DFT results

r2SCAN-D4/SMD//B3LYP-D4 with 12 explicit outer waters predicts that the reaction [MoO(OH)3(H2O)] + C6H8O7 ⇌ [MoO(C6H5O7)(H2O)2] + 2 H2O in aqueous solution (ligand, in any protonation state: citrate) (remark: not checked against measurements, and ωB97M-V/SMD's mean absolute error on binding constants is 2.5 log units) has a logarithmic equilibrium constant log K at 25 °C of 7.0.
ωB97M-V/SMD//B3LYP-D4 with no outer waters gives the reaction [Zr(OH)4(H2O)2] + C6H9NO6 ⇌ [Zr(C6H6NO6)(OH)(H2O)3] + 2 H2O in aqueous solution (ligand, in any protonation state: nitrilotriacetate) (remark: not checked against measurements, and ωB97M-V/SMD's mean absolute error on binding constants is 9.3 log units) a logarithmic equilibrium constant log K at 25 °C of 22.1 and a standard-state reaction Gibbs free energy (25 °C) of -126.3 kJ mol⁻¹.
r2SCAN-D4/SMD//B3LYP-D4 with no outer waters gives the conversion of [Hf(OH)4(H2O)2] to [Hf(C8H4O4)(OH)2(H2O)3] in water with uptake of C8H6O4 and release of H2O (ligand, in any protonation state: phthalate) (remark: not checked against measurements, and ωB97M-V/SMD's mean absolute error on binding constants is 9.3 log units) a logarithmic equilibrium constant log K at 25 °C of 7.7.
LC-ωPBE-D3(BJ)/SMD//B3LYP-D4 with no outer waters predicts that the reaction of [SiO2(OH)2]²⁻ with C6H6O3 in water to give [SiO2(C6H5O3)(OH)]²⁻ and H2O (ligand, in any protonation state: maltolate) (remark: not checked against measurements, and ωB97M-V/SMD's mean absolute error on binding constants is 9.3 log units) has a logarithmic equilibrium constant log K at 25 °C of -2.0.
r2SCAN-D4/SMD//B3LYP-D4 with 12 explicit outer waters predicts that the reaction [Zr(OH)4(H2O)2] + C6H6O3 ⇌ [Zr(C6H5O3)(OH)3(H2O)] + 2 H2O in aqueous solution (ligand, in any protonation state: maltolate) (remark: not checked against measurements, and ωB97M-V/SMD's mean absolute error on binding constants is 2.5 log units) has a logarithmic equilibrium constant log K at 25 °C of 7.3.
ωB97M-V/SMD//B3LYP-D4 with 12 explicit outer waters predicts that the solution equilibrium [Ge(OH)6]^2- + C2H6O2 <=> [Ge(C2H4O2)(OH)4]^2- + 2 H2O with water as the solvent (ligand, in any protonation state: ethylene glycol) (remark: not checked against measurements, and ωB97M-V/SMD's mean absolute error on binding constants is 2.5 log units) has a logarithmic equilibrium constant log K at 25 °C of 3.8 and a standard-state reaction Gibbs free energy (25 °C) of -21.4 kJ mol⁻¹.
ωB97M-V/C-PCM//B3LYP-D4 with no outer waters gives the aqueous complexation of [B(C2H4NO2)(OH)2] by C2H5NO2 to produce [B(C2H4NO2)(C2H5NO2)(OH)2] (ligand, in any protonation state: glycinate) (remark: not checked against measurements, and ωB97M-V/SMD's mean absolute error on binding constants is 9.3 log units) a logarithmic equilibrium constant log K at 25 °C of -4.3.
PBE0-D3(BJ)/SMD//B3LYP-D4 with 12 explicit outer waters predicts that aqueous [MoO(OH)4]⁻ + HF ⇌ [MoOF(OH)3(H2O)]⁻ (remark: not checked against measurements, and ωB97M-V/SMD's mean absolute error on binding constants is 2.5 log units) has a logarithmic equilibrium constant log K at 25 °C of 1.4.
ωB97M-V/SMD//B3LYP-D4 with no outer waters gives the aqueous equilibrium [NbO(O2)2(H2O)2]⁻ + H2O2 ⇌ [Nb(O2)3(H2O)2]⁻ + H2O (ligand, in any protonation state: peroxide) (remark: not checked against measurements, and ωB97M-V/SMD's mean absolute error on binding constants is 9.3 log units) a logarithmic equilibrium constant log K at 25 °C of 3.0 and a standard-state reaction Gibbs free energy (25 °C) of -16.9 kJ mol⁻¹.
r2SCAN-D4/SMD//B3LYP-D4 with 12 explicit outer waters gives ligand exchange between [TaO(C3H2O4)(OH)2(H2O)]⁻ and C3H4O4 yielding [Ta(C3H2O4)(C3H3O4)(OH)3]⁻ and H2O in aqueous solution (ligand, in any protonation state: malonate) (remark: not checked against measurements, and ωB97M-V/SMD's mean absolute error on binding constants is 2.5 log units) a logarithmic equilibrium constant log K at 25 °C of 2.1.
r2SCAN-D4/SMD//B3LYP-D4 with no outer waters predicts that the ligand substitution [Hf(OH)2(H2O)6]²⁺ + C2H4O3 ⇄ [Hf(C2H2O3)(H2O)6]²⁺ + 2 H2O in aqueous medium (ligand, in any protonation state: glycolate) (remark: not checked against measurements, and ωB97M-V/SMD's mean absolute error on binding constants is 9.3 log units) has a logarithmic equilibrium constant log K at 25 °C of 5.9.
ωB97M-V/SMD//B3LYP-D4 with 12 explicit outer waters predicts that the aqueous equilibrium [MoO4]²⁻ + C6H6O3 ⇌ [MoO3(C6H5O3)(OH)]²⁻ (ligand, in any protonation state: maltolate) (remark: not checked against measurements, and ωB97M-V/SMD's mean absolute error on binding constants is 2.5 log units) has a logarithmic equilibrium constant log K at 25 °C of -1.4 and a standard-state reaction Gibbs free energy (25 °C) of 8.2 kJ mol⁻¹.
ωB97M-V/SMD//B3LYP-D4 with no outer waters gives the formation of [WO3(C6H4NO2)(OH)]²⁻ from [WO4]²⁻ and C6H5NO2 in aqueous solution (ligand, in any protonation state: picolinate) (remark: not checked against measurements, and ωB97M-V/SMD's mean absolute error on binding constants is 9.3 log units) a logarithmic equilibrium constant log K at 25 °C of 1.4 and a standard-state reaction Gibbs free energy (25 °C) of -8.1 kJ mol⁻¹.
r2SCAN-D4/SMD//B3LYP-D4 with 12 explicit outer waters gives the ligand substitution [Hf(OH)2(H2O)6]²⁺ + C2H5NO2 ⇄ [Hf(C2H4NO2)(OH)(H2O)4]²⁺ + 3 H2O in aqueous medium (ligand, in any protonation state: acetohydroxamate) (remark: not checked against measurements, and ωB97M-V/SMD's mean absolute error on binding constants is 2.5 log units) a logarithmic equilibrium constant log K at 25 °C of 8.8.
r2SCAN-D4/SMD//B3LYP-D4 with no outer waters predicts that the ligand substitution [TiO(H2O)5]²⁺ + C7H6O3 ⇄ [Ti(C7H5O3)(OH)(H2O)3]²⁺ + 2 H2O in aqueous medium (ligand, in any protonation state: salicylate) (remark: not checked against measurements, and ωB97M-V/SMD's mean absolute error on binding constants is 9.3 log units) has a logarithmic equilibrium constant log K at 25 °C of 1.9.